First-principles data

MgScAu2 (P4/mmm) by SOGGA -> min. optical phonon freq. at Γ (imag. as negative) 68.75 cm-1
KSnSb (R3m) by r²SCAN -> m$_h$* (harmonic average over directions) 0.312 mₑ
SiNH$_6$F (R3m) by HSE06+D3 -> min. optical phonon freq. at Γ (imag. as negative) -243.4 cm-1
Y2O2Se (P-3m1), +3.6% biaxial strain in the (0001) plane by PET-OMat-S (machine-learned potential) -> E$_{strain}$ 25.90 meV per atom, avg. in-plane stress (+ = tension) 6.124 GPa
rock-salt ScSe (Fm-3m) by SevenNet-0 (machine-learned potential) -> enthalpy of formation -1.64 eV per atom
Zr6CN5 (P-3m1) by PET-OMat-S (machine-learned potential) -> elastic tensor component C$_{44}$ 154.0 GPa, polycrystalline Poisson's ratio ν (Hill average) 0.257, polycrystalline longitudinal sound velocity 7.635 km s⁻¹, speed of sound (shear waves, polycrystal) 4.367 km s⁻¹, Θ$_D$ (elastic) 625.8 K
MnMo$_3$S$_8$ (R-3m) by r2SCAN+rVV10 -> calculated density 4.511 g cm⁻³, average distance from each atom to its closest neighbor 2.379 Å, a-axis length 6.517 Å, c lattice constant 18.00 Å, average nearest-neighbor distance around Mn (CN = 6) 2.353 Å, average nearest-neighbor distance around Mo (CN = 6) 2.415 Å
WHf3CN3 (Amm2, orthorhombic) by GGA-PBEsol -> cell volume per atom 11.2 Å3/atom
GaAl$_2$N$_3$ (Immm), at 4 GPa by PET-OMat-S+D3(BJ) (machine-learned potential) -> isotropic average of the lattice thermal conductivity tensor at 300 K 30.11 W/(m·K), directionally averaged lattice thermal conductivity at 300 K without isotope scattering 30.37 W/(m·K)
zinc pyroarsenate (Zn$_2$As$_2$O$_7$) (C2/m) by GW (G0W0@r2SCAN) -> theoretical band-gap energy 4.70 eV
Rb2Cu2HfS4 (C222), -1.5% uniaxial strain along [001] by r2SCAN-L -> theoretical band-gap energy 2.34 eV
Mn$_6$InGaC$_2$ (Fm-3m), +2% uniaxial strain along [001] by PET-OMat-S (machine-learned potential) -> cell volume per atom 11.7 Å3/atom
HfTiN$_2$ (Pmmn) by PET-OMat-S (machine-learned potential) -> G$_{VRH}$ 142.6 GPa, isotropic Young's modulus in the Voigt–Reuss–Hill (VRH) scheme 359.6 GPa, polycrystalline Poisson's ratio ν (Hill average) 0.261, polycrystalline longitudinal sound velocity 6.701 km s⁻¹, speed of sound (shear waves, polycrystal) 3.811 km s⁻¹, Θ$_D$ (elastic) 571.4 K
CsNaNb$_2$O$_6$ (Pm) by SG4 (remark: doubtful) -> m$_e$* 0.50 mₑ
K$_2$CrOCl$_5$ (Cm) by vdW-DF-cx -> theoretical band-gap energy 1.14 eV
ThHfBr8 (I-4m2, tetragonal) by PET-MAD-S 1.6 (machine-learned potential) -> cell volume per atom 30.1 Å3/atom